First-principles data

| Crystal | Space group | Case | Functional | Drude plasma energy ħω_p [eV] |
|---|---|---|---|---|
| ZrLiSe2 | I4_1/amd | - | r²SCAN, from the optical spectrum | 3.80 |
| AuCa | Pm-3m | - | r²SCAN, from the optical spectrum | 6.99 |
| SnCu2Mg | Fm-3m | - | r²SCAN, from the optical spectrum | 5.84 |
| Al8Zn9Na2 | P6_3/mmc | - | r²SCAN, from the optical spectrum | 3.96 |
| Hg2Mg | P4/nmm | - | r²SCAN, from the optical spectrum | 6.75 |
| AlLa2I2 | P-3m1 | - | r²SCAN, from the optical spectrum | 1.91 |
| Sc4Y2SiS5 | Cmmm | - | r²SCAN, from the optical spectrum | 4.48 |
| Sc2NF2 | P-3m1 | - | r²SCAN, from the optical spectrum | 3.97 |
| In4SrO6 | Cmcm | - | r²SCAN, from the optical spectrum | 2.60 |
| Ho3AsSeS | P6_3mc | - | r²SCAN+rVV10, from the optical spectrum | 3.12 |
| Li16Cu5Al11 | F-43m | wavelength: 633, thickness: 10 | PBEsol, from the optical spectrum | 5.92 |
| Be2MoC2 | P-3m1 | - | r²SCAN, from the optical spectrum | 4.00 |
| Y2Ba3Ge2Se4 | R-3m | - | r²SCAN+rVV10, from the optical spectrum | 2.47 |
| In2Mg | P4/nmm | - | r²SCAN+rVV10, from the optical spectrum | 8.59 |
| Th4Ca2P5 | R-3m | - | r²SCAN, from the optical spectrum | 3.16 |
| PtMnAs | F-43m | - | r²SCAN, from the optical spectrum | 4.65 |
| BiPtCa | F-43m | - | r²SCAN, from the optical spectrum | 4.49 |
| AlZnCuAgS4 | I-4 | wavelength: 1064, thickness: 10 | r²SCAN+rVV10, from the optical spectrum | 1.58 |
| ThAsS | P4/nmm | - | r²SCAN+rVV10, from the optical spectrum | 5.37 |
| LiGe | I41/amd | - | r²SCAN, from the optical spectrum | 6.75 |
| Y3BaTe4 | R-3m | - | r²SCAN, from the optical spectrum | 3.43 |
| LaSnSe | P4/nmm | - | r²SCAN, from the optical spectrum | 4.86 |
| YB2C2 | P4/mbm | - | r²SCAN, from the optical spectrum | 5.21 |
| α-WC | - | - | r²SCAN, from the optical spectrum | 3.14 |